We ran r2SCAN+rVV10 on Ge2As2Te5 (space group P-3m1, #164) and found that its a-axis length is 4.113 Å, its lattice parameter c is 16.86 Å, its theoretical density is 6.273 g cm⁻³ and its average nearest-neighbour interatomic distance is 2.886 Å. As measured, it has a = 4.084, c = 17.01 Å (trigonal) and a density of 6.3 g/cm³ (trigonal, X-ray density).